DFT results

## ordered In0.5Ga0.25Al0.25P (space group Cm)
GW (G0W0@PBE) results
calculated VBM–CBM gap: 2.0 eV
experimental value: In0.5Ga0.25Al0.25P (alloy, F-43m): band gap 2.25 eV (disordered alloy, at direct-indirect crossover composition)

## VSiO4 (space group I41md)
r²SCAN+rVV10 results
maximum local spin moment: 1.026 Bohr magnetons

## ordered W0.5Mo0.5N (space group Pmm2), ε_biax = +2% in the (010) plane
DFT-PBE results
cell volume per atom: 11 Å^3/atom

## ordered InAs0.5Sb0.5 (space group P4mm), input geometry: Pmm2, No. 25
SevenNet-l3i5 (machine-learned potential) results
energy difference ΔE with respect to the P4mm phase: 0.00 meV/atom

## Pt3TeSe5 (space group P31m), -3% axial strain in the [11-20] direction
rev-vdW-DF2 results
cell volume per atom: 21 Å^3/atom

## Cs4GaNbBr12 (space group R-3m), +1% axial strain in the [1-100] direction
PET-OMAD-S (machine-learned potential) results
strain-induced change in total energy: 0.189 meV/atom
tension-positive uniaxial stress: 0.169 GPa

## NbWO5 (space group I4mm)
CHGNet 0.3.0 (machine-learned potential) results
remark: without LO-TO splitting
highest Γ-point phonon frequency: 1087 cm^-1

## Fe2SbTe (space group P-6m2), +1.6% axial strain in the [0001] direction
DFT-HSE06 results
calculated VBM–CBM gap: 0.0 eV